{"compound": "V_O near the GeO2/Ge(110) interface", "system": "within a-GeO2, 5.2 Å beyond interface 1, first shell of 2 Ge", "method": "TASK", "remark": "one site in one model; a charge may be bound only by the small cell; the same calculation in HSE06 missed its lab check", "E(0/-2) − EV, with EV of Ge [eV]": 0.67}
{"compound": "V_O near the HfO2/Ge(001) interface", "system": "0.2 Å into the amorphous HfO2 from interface 2, the lower (001) face of Ge against HfO2, at a site bonded to 2 Ge + 1 Hf", "method": "r2SCAN", "remark": "one site in one model; one charge is only metastable; includes a wider rearrangement of the stack; the same calculation in HSE06 missed its lab check", "E(0/-1) − EV, with EV of Ge [eV]": 1.21, "E(0/-2) − EV, with EV of Ge [eV]": 0.93}
{"compound": "interstitial H near the interface of pseudomorphic Ge on Si(001)", "system": "5.8 Å into Ge from interface 1, 2 Ge bonds at q = +1, 1 Ge bonds at q = -1", "method": "HISS", "remark": "one site in one model; a metastable level in HSE06; a charge may be bound only by the small cell; the same calculation in HSE06 missed its lab check", "E(+1/0) − EV, with EV of Ge [eV]": 0.45}
{"compound": "H_i in the interfacial region of SiO2 on Ge(001)", "system": "amorphous SiO2 layer, 0.4 Å away from interface 2, bonded to 1 oxygen atom(s) when the charge is +1 and 1 when it is -1", "method": "HISS", "remark": "one site in one model; one charge is only metastable; the H stays a proton, with its electrons on the stack's own atoms; the same calculation in HSE06 missed its lab check", "E(+1/0) − EV, with EV of Ge [eV]": 1.15}
{"compound": "a Ge vacancy near the interface of Al2O3 on Ge(001)", "system": "0.6 Å into the Ge from interface 1, the upper (001) face of Ge against Al2O3, at a site bonded to 2 Ge + 2 O", "method": "HSE06", "remark": "one site in one model; includes a wider rearrangement of the stack; the carrier is trapped on other atoms nearby; its rebonding leaves an atom further out short of a bond; not converged with the cell's size; this method missed its lab check", "E(-1/-2) − EV, with EV of Ge [eV]": 0.33, "trap level depth Ec − Et for the -1/-2 transition, relative to Ec of germanium [eV]": 0.33, "Et − Ev (-1/-2), a-Al2O3 [eV]": 2.61, "EC − Et (-1/-2, a-Al2O3) [eV]": 2.83}